First-principles data

crystal, symmetry, system, functional, result
copper(II) oxide, "F-43m, No. 216", +2.4% uniaxial strain along [110], MACE-MPA-0 (machine-learned potential), softest optical mode frequency at q = 0 (negative if unstable) 271.8 cm⁻¹
chalcopyrite GaAlN2, -, -0.75% biaxial strain in the (001) plane, PET-OMat-S (machine-learned potential), "softest optical mode frequency at q = 0 (negative if unstable) 211.0 cm⁻¹; Tr(κL)/3 at 300 K 85.97 W/m-K; κL (⊥ c, 300 K) 83.63 W/m-K; lattice contribution to the c-axis thermal conductivity at 300 K 90.63 W/m-K; isotropic average of the lattice thermal conductivity tensor at 300 K in the absence of isotopic disorder 90.40 W/m-K"